formula, system, functional, remark, "EB for F relative to F_i 6.6 Å into In0.5Ga0.5As (EF at In0.5Ga0.5As VBM, EB > 0 bound) [eV]", "fluorine binding energy (> 0 if bound) relative to the interstitial 6.6 Å within In0.5Ga0.5As, EF at mid-gap of In0.5Ga0.5As [eV]", "F binding energy, interstitial reference 6.6 Å into the In0.5Ga0.5As (positive = bound), n-type limit with EF at the In0.5Ga0.5As CBM [eV]"
an As vacancy with added F near the interface of Al2O3 on cation-terminated In0.5Ga0.5As(001), "7.9 Å into the In0.5Ga0.5As from interface 1, the upper cation-terminated (001) face of In0.5Ga0.5As against Al2O3", r²SCAN, one site in one model; not checked against measurements, 1.75, 1.66, 1.66